Simulation summary

| formula | functional | bond dissociation enthalpy at 298 K [kJ/mol] |
|---|---|---|
| gas-phase reaction Mo(CO)5(N2) → Mo(CO)4(N2) + CO | CCSD(T)//PBE0-D3(BJ) | 154.4 |
| the gas-phase reaction PH2(SiH3) → PH2 + SiH3 | ωB97M(2)//PBE0-D3(BJ) | 301.0 |